{"compound": "amorphous Al2O3 with 7.2 OH per nm²", "system": "reaction O-H* + WOCl4 → O-WOCl3* + HCl, 1.11 nm² cell, gas at 10 Pa", "method": "transition-state theory on r2SCAN+rVV10", "remark": "this method missed its lab check on sticking probabilities; a higher saddle may lie on the way; includes a surface proton's move; one patch of a glass that a learned potential made; other bonds change too; the slab has a lower form", "Arrhenius activation energy of the reaction from the adsorbed state (250 °C) [eV]": 0.28, "log10 of the prefactor of the reaction from the adsorbed state in s⁻¹ (250 °C)": 13.3, "log10 of the rate constant of the reaction from the adsorbed state in s⁻¹ (250 °C)": 10.6}
{"compound": "reduced-density amorphous InGaZnO4 (ρ = 4.75 g cm⁻³)", "system": "In atom (bonded to 5 O; 3.38 Å from the defect) at an O vacancy holding one H (charge +1; as H on metal; the missing O was bonded to 2 In and 1 Ga; nearest metals Ga at 1.8 Å, In at 2.3 Å, In at 2.4 Å, Ga at 3.3 Å and Zn at 3.4 Å)", "method": "HSE06 on r2SCAN geometries", "remark": "such values missed their lab check, which had only other elements; a learned potential made the glass", "quadrupole coupling C_Q of ¹¹⁵In [MHz]": 171}
{"compound": "H-precovered 4H-SiC(000-1) surface with bilayer steps, bare only where the reaction needs open sites", "system": "reaction SiHCl3(g) → SiHCl2* + Cl* (dissociative adsorption; SiHCl2 goes to the C atom and Cl to the Si atom) at an atom of a step's edge and a top atom bonded to it (bare Si and bare C), 2.62 nm² supercell", "method": "transition-state theory on HSE06-D3(BJ)//r2SCAN+rVV10", "remark": "r2SCAN+rVV10 missed its lab check on barriers", "log10 of the rate of crossing the barrier in s⁻¹ (from the gas at 1 Torr, per free site, 1100 °C)": 3.4, "log10 of the rate of crossing the barrier in s⁻¹ (from the gas at 1 Torr, per free site, 1350 °C)": 3.2, "log10 of the rate of crossing the barrier in s⁻¹ (from the gas at 1 Torr, per free site, 1600 °C)": 3.0}
{"compound": "elementary step SiF3I* → SiF2I* + F* on the Si-terminated (011) surface of IrSi (axes b < a < c)", "method": "optB88-vdW//rev-vdW-DF2", "remark": "the same calculation in rev-vdW-DF2 missed its lab check; the path may rise further; only an estimate, as no saddle converged; further bonds break past the saddle", "activation barrier from the adsorbed reactant [eV]": 0.57, "energy of the transition state relative to the gas-phase reactant [eV]": 0.06}